Task: estimate the HISS result for the (10-10) surface plane of Ba-Mg-Au-Zn compound BaMgAu2Zn2 in #164 (film thickness 7.8 Å).
Answer: vacuum work function 2.82 eV

Task: estimate the vdW-DF-cx result for Ga replacing Ni (Ga_Ni) in Ti2Pt2NiCuAl2 in #115 (substituted fraction x = 1/4) (remark: doubtful: it includes the strain energy of another functional's geometry).
Answer: energy of substitution 0.59 eV

Task: estimate the PBEsol result for Re replacing Mn (Re_Mn) (site 2 of 3) in Ta-Mn-Al compound TaMn5Al4 in #123 (substituted fraction x = 1/20).
Answer: energy of substitution 0.30 eV

Q: What does r2SCAN+SOC give for the (100) surface plane of Hf2RuSi2 (hafnium ruthenium silicide) in #127 (film thickness 18.8 Å)?
A: The N(E) within ~0.2 eV of E_F is 0.455 states/eV per atom.

Task: estimate the PBEsol result for Nb replacing Ge (Nb_Ge) in orthorhombic GeSe (dopant: Nb, 12.5%) (remark: doubtful).
Answer: net spin magnetisation per cell 0.450 Bohr magnetons and max. atomic spin moment m_s 0.296 Bohr magnetons

Q: What does r2SCAN give for the (110) surface plane of Fe-Co compound Fe3Co2 in #123 (film thickness 5.9 Å)?
A: The E_surf is 2.71 J m-2.

Task: estimate the LDA result for a neutral missing C atom (v_C) (next to 4 Nb and 2 Ta) in ordered Ta0.5Nb1.5C in #31 (24 atoms per supercell, pure elements as reference) (remark: doubtful: it includes the strain energy of another functional's geometry).
Answer: formation energy E_f 3.46 eV

Task: estimate the rVV10 result for SrAu2P in I-4m2 (remark: doubtful: it includes the strain energy of another functional's geometry).
Answer: enthalpy of formation -0.63 eV per atom

Q: What does PBEsol give for the (110) surface of AuGaTe3 in P-1 (13.3 Å film) (remark: doubtful)?
A: The vacuum work function is 5.10 eV.

Q: What does HSE06 give for a (110) thin film of W-Ru-Al compound WRu3Al2 (thickness ≈ 8 Å, indexed as {110} in the underlying cubic cell, Cu substituted for the outermost Al)?
A: The N(E) within ~0.2 eV of E_F is 0.597 states/eV per atom.

Task: estimate the r2SCAN result for the (10-10) surface plane of Mg3IrGa3Ge2 (magnesium iridium gallium germanide) in #189 (film thickness 11.8 Å) (remark: doubtful).
Answer: N(E) within ~0.2 eV of E_F 0.325 states/eV per atom

Task: estimate the r2SCAN+D3(BJ) result for a neutral Se interstitial in ZrSn2Se6 in P-3m1 (36-atom cell, from the pure elements).
Answer: formation energy E_f 1.71 eV

Task: estimate the PBEsol result for the Ga4BP5 (11-20) surface in #160 (film thickness 3.7 Å).
Answer: CBM depth below vacuum 3.94 eV

Q: What does PBEsol give for the Sr-Au-Zn-Sn compound Sr2AuZn4Sn3 in #21?
A: The N(E) within ~0.4 eV of E_F is 0.316 states/eV per atom.

Q: What does r2SCAN give for Sr substituting for Mg in Mg3N2 in Ia-3 (1 in 24)?
A: The lattice parameter a is 10.04 Å, the mean distance between the dopant and its 4 nearest neighbours is 2.417 Å and the volume change per atom is 3.175 %.

Task: estimate the SevenNet-0 (machine-learned potential) result for BaAuO2 (barium gold oxide) in #166 (remark: doubtful: it relaxed to a cell whose proportions differ from the given one's by over 8%).
Answer: enthalpy of formation -1.44 eV per atom

Q: What does r2SCAN give for In substituting for Ir (site 2 of 2) in Zr2CrIr2CuAl2 in P-4m2 (1 in 8)?
A: The lattice parameter a is 4.485 Å, the unit cell dimension c is 6.355 Å, the mean distance between the dopant and its 8 nearest neighbours is 2.843 Å and the volume change per atom is 1.488 %.

Q: What does r2SCAN give for the (100) surface plane of ZrTaSi (zirconium tantalum silicide) in #129 (film thickness 3.8 Å)?
A: The mean distance to the closest neighbouring atom is 2.630 Å, the geometric slab thickness excluding atomic radii is 1.930 Å and the minimum interatomic distance is 2.625 Å.

Task: estimate the vdW-DF-cx result for the (10-10) surface plane of Sc3RhAl3Si2 (scandium rhodium aluminum silicide) in #189 (film thickness 17.1 Å).
Answer: vacuum work function 3.11 eV

Task: estimate the rVV10 result for a neutral Br interstitial (Br_i) in MoOBr4 in #79 (periodic cell with 30 atoms) (remark: doubtful: the moment doesn't fit the electron count, so bands are partly filled on this k-mesh).
Answer: net spin magnetisation per cell 0.778 Bohr magnetons and max. atomic spin moment m_s 0.189 Bohr magnetons

Task: estimate the r2SCAN result for the (11-20) surface of MoRu7 in P-6m2 (6.8 Å film).
Answer: N(E) within ~0.2 eV of E_F 1.280 states/eV per atom

Q: What does r2SCAN+rVV10 give for the (100) surface of Ga2BN3 in Imm2 (4.4 Å film)?
A: The CBM depth below vacuum is 4.15 eV.

Q: What does HSE06 give for Ni replacing vanadium (Ni_V) (site 3 of 3) in VWN2 (vanadium tungsten nitride) in #156 (substituted fraction x = 1/12)?
A: The energy of substitution is 3.63 eV.

Task: estimate the LDA result for PbHg3Se4 (lead mercury selenide) in #121.
Answer: hole conductivity effective mass (directional harmonic mean) 0.953 m0

Q: What does HSE12 give for Sc2InN (scandium indium nitride) in #63?
A: The N(E) within ~0.2 eV of E_F is 0.464 states/eV per atom.

Task: estimate the AM05 result for the (10-10) surface of AgAlO2 in P63/mmc (5.0 Å film).
Answer: CBM depth below vacuum 3.86 eV

Task: estimate the r2SCAN result for CsPbI2Br in Cmc21.
Answer: incompressibility 15 GPa

Task: estimate the HSE06 result for the (010) surface plane of Y-Cu-Al compound Y2CuAl3 in #8 (film thickness 8.9 Å) (remark: doubtful: it includes the strain energy of another functional's geometry).
Answer: E_surf 1.38 J m-2

Q: What does rev-vdW-DF2 give for a neutral Ti vacancy (11-fold site) in Ti6AuAs2 in P31m (27-atom cell) (remark: doubtful: a label or description may not fit the structure that was computed)?
A: The N(E) within ~0.4 eV of E_F is 0.949 states/eV per atom.

Task: estimate the HSE06 result for Br replacing Se (Br_Se) in Cs2NbSeCl5 in #107 (substituted fraction x = 1/4).
Answer: calculated electronic gap between occupied and empty levels 1.520 eV, net spin magnetisation per cell 1 Bohr magnetons and max. atomic spin moment m_s 0.784 Bohr magnetons

Q: What does r2SCAN give for the (001) surface plane of Mg-La compound MgLa2 in #63 (film thickness 14.3 Å) (remark: doubtful: the cells may differ in a second way, such as a distortion that only some of them made, so their differences needn't come from the stated change)?
A: The vacuum work function is 3.09 eV.

Task: estimate the HSE06 result for a (100) thin film of Ca-Pd-Bi compound Ca2Pd2Bi (about 8 Å thick, orientation given in the ordered crystal's axes, with magnesium in place of the outermost calcium).
Answer: calculated band gap 0.00 eV